DFT results

## SrAuAs in P-6m2
r2SCAN meta-GGA results
lattice constant a: 4.451 Å
lattice constant c: 4.376 Å

## Cs2NaVI6 in P-3m1
r2SCAN meta-GGA results
lattice constant a: 8.226 Å
lattice constant c: 7.401 Å

## Sr4Mg3 in Cmmm, no. 65
r2SCAN meta-GGA results
lattice constant a: 6.730 Å
lattice constant b: 11.66 Å
lattice constant c: 7.131 Å

## VPt7Ge2 in I4/mmm, no. 139, Hf on the vanadium site, 1 in 5
r2SCAN meta-GGA results
lattice constant a: 3.968 Å
lattice constant c: 20.32 Å
mean distance from the doped site to its 12 nearest neighbours: 2.820 Å
change in volume per atom: 0.647 %

## Mn2CoPtNi8 in P2/m, no. 10
DFT (PBEsol) results
lattice constant a: 5.010 Å
lattice constant b: 3.522 Å
lattice constant c: 7.906 Å

## TlInF3 in C2/m
r2SCAN meta-GGA results
lattice constant a: 15.27 Å
lattice constant b: 4.338 Å
lattice constant c: 5.752 Å
density: 6.753 g/cm³
mean distance to the nearest neighbour: 2.228 Å
β of the conventional cell: 103.8 °

## ScHf3Te8 in C2/m, no. 12
rVV10 results
lattice constant a: 13.93 Å
lattice constant b: 8.044 Å
lattice constant c: 8.319 Å
density: 6.887 g/cm³
mean distance to the nearest neighbour: 2.915 Å
β of the conventional cell: 124.1 °

## Ba2Sr2Cu in P4/mmm
r2SCAN meta-GGA results
lattice constant a: 6.271 Å
lattice constant c: 6.407 Å

## Pd3CuGa2 in P4/mmm, no. 123
r2SCAN meta-GGA results
lattice constant a: 3.142 Å
lattice constant c: 8.515 Å

## Ga3AlP3As in Pmm2, no. 25
r2SCAN meta-GGA results
lattice constant a: 3.896 Å
lattice constant b: 3.897 Å
lattice constant c: 22.03 Å

## Ta5WC6 in C2/m, no. 12
r2SCAN meta-GGA results
lattice constant a: 10.43 Å
lattice constant b: 3.147 Å
lattice constant c: 8.873 Å

## chalcopyrite silver gallium disulfide in I-42d, no. 122, Hg on the Ag site, 1 in 8
r2SCAN meta-GGA results
lattice constant a: 5.806 Å
lattice constant c: 10.39 Å
mean distance from the doped site to its 4 nearest neighbours: 2.696 Å
change in volume per atom: 1.784 %

## BaCaZnS3 in Cmcm, no. 63, Cd on the Zn site, 1 in 6
r2SCAN meta-GGA results
lattice constant a: 4.103 Å
lattice constant b: 13.71 Å
lattice constant c: 10.62 Å
mean distance from the doped site to its 4 nearest neighbours: 2.530 Å
change in volume per atom: 1.009 %

## Ba3Fe2AlO9 in P-3m1, Ca substituting for Ba (site 2 of 2), 1 in 9
r2SCAN meta-GGA results
lattice constant a: 5.517 Å
lattice constant c: 6.765 Å
mean distance from the doped site to its 12 nearest neighbours: 2.688 Å
change in volume per atom: -0.789 %

## Hg2SSe in I-42d, no. 122
DFT (PBEsol) results
lattice constant a: 6.019 Å
lattice constant c: 12.02 Å
density: 7.816 g/cm³
mean distance to the nearest neighbour: 2.580 Å
mean distance from Hg to its 4 nearest neighbours: 2.606 Å

## Sn2Te in P21/m, no. 11
rVV10 results
lattice constant a: 4.811 Å
lattice constant b: 4.503 Å
lattice constant c: 10.76 Å
density: 5.333 g/cm³
mean distance to the nearest neighbour: 2.873 Å
mean distance from Sn to its 4 nearest neighbours: 2.890 Å

## chalcopyrite copper aluminum selenide, Nb on the Cu site, 1 in 10
r2SCAN meta-GGA results
lattice constant a: 5.656 Å
lattice constant c: 10.98 Å
mean distance from the doped site to its 4 nearest neighbours: 2.627 Å
change in volume per atom: 1.631 %

## InGa3N2As2 in Cmm2
r2SCAN meta-GGA results
lattice constant a: 7.258 Å
lattice constant b: 7.443 Å
lattice constant c: 5.204 Å

## GdNiP in P63/mmc, no. 194, Se on the P site, 1 in 12
DFT (PBEsol) results
lattice constant a: 3.891 Å
lattice constant c: 15.40 Å
mean distance from the doped site to its 3 nearest neighbours: 2.327 Å
change in volume per atom: 0.558 %

## Ru3Co6Cu5 in P3m1, Au substituting for Ru (site 2 of 3), 16.7% Au
DFT (PBEsol) results
remark: doubtful
lattice constant a: 2.568 Å
lattice constant c: 28.61 Å
mean distance from the doped site to its 12 nearest neighbours: 2.666 Å
change in volume per atom: 1.359 %

## La3Y3ScSe8 in R-3m, no. 166
r2SCAN meta-GGA results
lattice constant a: 8.240 Å
lattice constant c: 20.78 Å

## Rh5NiIn6 in P2/m, no. 10
r2SCAN meta-GGA results
lattice constant a: 4.593 Å
lattice constant b: 6.203 Å
lattice constant c: 7.064 Å
density: 10.73 g/cm³
mean distance to the nearest neighbour: 2.755 Å
β of the conventional cell: 103.8 °

## V3Ni2 in I4/mmm, no. 139
r2SCAN meta-GGA results
lattice constant a: 2.506 Å
lattice constant c: 19.06 Å
density: 7.501 g/cm³
mean distance to the nearest neighbour: 2.506 Å
shortest distance between two atoms: 2.506 Å

## NbNiAl2 in P4/mmm, no. 123, Cd on the Al site, 1 in 16
r2SCAN meta-GGA results
lattice constant a: 2.865 Å
lattice constant c: 6.976 Å
mean distance from the doped site to its 4 nearest neighbours: 2.603 Å
change in volume per atom: 1.202 %